Computed values

TM predicts that a neutral Pt-site vacancy (site 1 of 3) in Pt5Sn in Cmmm (36 atoms per supercell) has an average DOS within approximately ±0.4 eV of the Fermi level of 0.737 states/eV per atom.

PBEsol gives TiMoAl4 in I-4m2 an average DOS within approximately ±0.4 eV of the Fermi level of 0.642 states/eV per atom.

HSE06 predicts that a neutral Ga antisite on the Ti site (next to 10 Ga and 2 Ti) in Ti3Ga5 in Pmmm (32 atoms per supercell) has an average DOS within approximately ±0.4 eV of the Fermi level of 0.346 states/eV per atom.

SOGGA predicts that substitutional Si on the Ga site in Ca3Cu7Ga2 in C2/m (1 of 6 replaced) has an average DOS within approximately ±0.4 eV of the Fermi level of 0.465 states/eV per atom.

rMS-RPBEl predicts that ZrRhCuSi2 in I-4m2 has an average DOS within approximately ±0.4 eV of the Fermi level of 0.477 states/eV per atom.

MS-B86bl gives CrCuAl2 in P4/mmm an average DOS within approximately ±0.4 eV of the Fermi level of 0.487 states/eV per atom, a spin polarisation of the electronic states near the Fermi level of 11.75 % and a largest single-site spin moment (m_max) of 2.391 μ_B.

r2SCAN-L gives MgAg12Sn3 in P4/mmm an average DOS within approximately ±0.4 eV of the Fermi level of 0.313 states/eV per atom.

HSE06 gives La4As3Se in P2/c an average DOS within approximately ±0.4 eV of the Fermi level of 0.233 states/eV per atom.

PBEsol gives a neutral Sn-site vacancy in Rh2PtSn in P4/mmm (32 atoms per supercell) an average DOS within approximately ±0.4 eV of the Fermi level of 0.954 states/eV per atom.

TPSS gives substitutional N on the O site (next to 2 Ti and 1 W) in WTiO4 in I-4m2 (25% N-doped) an average DOS within approximately ±0.4 eV of the Fermi level of 0.464 states/eV per atom.

PBEsol predicts that a neutral N-site vacancy (next to 3 Nb and 3 Ti) in Ti2Nb3CN4 in P-6m2 (40 atoms per supercell) has an average DOS within approximately ±0.4 eV of the Fermi level of 0.465 states/eV per atom.

PBEsol gives substitutional Al on the Mg site in MgYZn in P31m (1 of 9 replaced) an average DOS within approximately ±0.4 eV of the Fermi level of 0.703 states/eV per atom.

r2SCAN+D3(BJ) gives Sc4PtAu3 in Pmmm an average DOS within approximately ±0.4 eV of the Fermi level of 0.665 states/eV per atom.

r2SCAN gives Ti8CN4 in R-3m an average DOS within approximately ±0.4 eV of the Fermi level of 0.524 states/eV per atom.

PBEsol gives Co substituting for Mn in VMoMn4 in F-43m (1 in 16) an average DOS within approximately ±0.4 eV of the Fermi level of 1.382 states/eV per atom.

HSE06 predicts that Ta4Ru5Co in C2/m has an average DOS within approximately ±0.4 eV of the Fermi level of 0.273 states/eV per atom.

TM predicts that substitutional Sb on the Nb site in Nb3S4 in P63/m (1 of 12 replaced) has an average DOS within approximately ±0.4 eV of the Fermi level of 0.321 states/eV per atom.

r2SCAN predicts that Ta substituting for Sc in ScGaAl in P-6m2 (1 in 12) has an average DOS within approximately ±0.4 eV of the Fermi level of 0.336 states/eV per atom.

r2SCAN+D3(BJ)-ATM gives a neutral Ge antisite on the Pt site (site 2 of 5) in Mg3Pt12Ge in P4/mmm (32 atoms per supercell) an average DOS within approximately ±0.4 eV of the Fermi level of 0.604 states/eV per atom.

r2SCAN gives substitutional Cd on the Ti site in η-Ti3Cu3O (1 of 12 replaced) an average DOS within approximately ±0.4 eV of the Fermi level of 0.792 states/eV per atom.

r2SCAN+SOC predicts that substitutional Hf on the Pd site (site 1 of 2) in α-NbPd3 (1 of 27 replaced) has an average DOS within approximately ±0.4 eV of the Fermi level of 0.523 states/eV per atom.

rMS-RPBEl predicts that Sc3Ir3Ge2Si in P31m has an average DOS within approximately ±0.4 eV of the Fermi level of 0.324 states/eV per atom.

LDA gives a neutral native P interstitial in Zr5P2Se4 in C2/m (33 atoms per supercell) an average DOS within approximately ±0.4 eV of the Fermi level of 0.369 states/eV per atom.

r2SCAN+SOC gives substitutional Ti on the Sc site in ScIrAu2 in P4/mmm (1 of 8 replaced) an average DOS within approximately ±0.4 eV of the Fermi level of 0.264 states/eV per atom.

PBEsol gives P substituting for S in Ti2N2S in P63/mmc (1 in 6) an average DOS within approximately ±0.4 eV of the Fermi level of 0.159 states/eV per atom.

PBEsol gives ordered AlAs0.5Sb0.5 in R-3m an average DOS within approximately ±0.4 eV of the Fermi level of 0.348 states/eV per atom.

r2SCAN gives Cu substituting for Al in Ni3ZnAl2 in P4/mmm (1 in 8) an average DOS within approximately ±0.4 eV of the Fermi level of 0.508 states/eV per atom.

HSE06 gives substitutional P on the Si site in GeSiC in I-4m2 (1 of 10 replaced) an average DOS within approximately ±0.4 eV of the Fermi level of 0.094 states/eV per atom.

r2SCAN+SOC predicts that substitutional Ta on the Ag site in Ti2Ag in I4/mmm (1 of 9 replaced) has an average DOS within approximately ±0.4 eV of the Fermi level of 0.751 states/eV per atom.

OFR2 gives substitutional Cu on the Zn site in La6CoZn2 in P-62m (1 of 6 replaced) an average DOS within approximately ±0.4 eV of the Fermi level of 1.232 states/eV per atom.

r2SCAN+SOC gives Nb2IrRh in P4/mmm an average DOS within approximately ±0.4 eV of the Fermi level of 0.802 states/eV per atom.

PBEsol predicts that substitutional Sb on the Cr site in V2CrMn in P4/mmm (1 of 8 replaced) has an average DOS within approximately ±0.4 eV of the Fermi level of 0.682 states/eV per atom.